We ran GGA-PBE on alpha-tin (Fd-3m, #227) (at 0.5 GPa) and found that its DOS near E_F (about ±0.2 eV) is 0.073 states/eV per atom.
When CuZn2GaSe4 (R3m, #160) is calculated with GGA-PBEsol, the DOS near E_F (about ±0.2 eV) is 0.208 states/eV per atom.
When HfMoSe3Te (P3m1, #156) (+2% biaxial strain in the (0001) plane) is calculated with LDA, the DOS near E_F (about ±0.2 eV) is 0.345 states/eV per atom.
When Ni3PdGe4 (Pm, #6) is calculated with r²SCAN, the DOS near E_F (about ±0.2 eV) is 0.314 states/eV per atom.